Simulation summary

crystal; symmetry; system; method; remark; result
ZrO₂(1̄11) (monoclinic, clean surface); -; "surface O atom (bonded to 3 Zr, and to Zr of the adsorbate; 0.4 Å below the adsorbate-free surface's top heavy atom) beside intact adsorbed Zr(NEtMe)4, θ = 0.75 nm⁻²"; r²SCAN ΔSCF on r²SCAN+rVV10 geometries; its lab check passed, but had no case like this; "BE(O 1s) relative to E_vac of the surface prior to adsorption (single-line experimental calibration) 534.92 eV; EB(O 1s) − EB(substrate O 1s) -0.23 eV; initial-state O 1s chemical shift referenced to the substrate signal -0.13 eV; final-state (screening) contribution to the O 1s binding energy shift from the substrate line -0.10 eV"
Ge; Fd-3m; Sb on Ge's site at the 90° Shockley partial, Burgers vector 1/6⟨112⟩, line along ⟨110⟩, glide plane (111), core structure: glide set, with the single-period reconstruction, one defect per 16.1 Å of line; r2SCAN; this method missed its lab check in Si; "dislocation binding energy for a Fermi level 0.02 eV above the valence band maximum, positive if attractive 0.22 eV; dislocation binding energy for a Fermi level 0.25 eV above the valence band maximum, positive if attractive 0.56 eV"
non-crystalline Si₂N₂O with functional groups at areal densities of 1.7 nm⁻² (NH₂), 3.4 nm⁻² (OH) and 3.4 nm⁻² (NH); -; etch step (*NH)2(*O)Si(OH) + HF(g) + H2O(g) → (*NH)2(*O)SiF + H2O(g) + H2O(g) (HF replacing OH, with H2O as the proton's relay), Si site with initial bond lengths Si-O 1.62, 1.66 Å and Si-N 1.70, 1.73 Å, breaking the 1.62 Å bond, 1.18 nm² cell; rev-vdW-DF2//r²SCAN+rVV10; "not checked against measurements; its edge-sharing tetrahedra may be unusually reactive; one patch of a glass that a learned potential made; one site of one small amorphous model; the surface is metastable, as it has a lower form"; "E(separated products) − E(separated reactants) -0.25 eV; energy of the adsorbed products relative to the separated reactants -0.97 eV; total desorption energy of the two gaseous products 0.73 eV"
In-Zn-O in the amorphous phase (In:Zn at. ratio 5:1); -; "In atom (bonded to 6 O; 3.84 Å from the defect) at an O vacancy holding one H (charge +1; as H on metal; the missing O was bonded to 2 In and 2 Zn; nearest metals Zn at 1.9 Å, In at 2.2 Å, In at 2.3 Å, Zn at 2.7 Å and In at 3.8 Å)"; LAK on r²SCAN geometries; "such values missed their lab check, which had only other elements; a learned potential made the glass"; ¹¹⁵In quadrupolar coupling constant C_Q -115 MHz